## La3PdZn, (110) film, about 10 Å thick (on the ordered crystal's own axes)
vdW-DF-C09 results
WF: 2.2 eV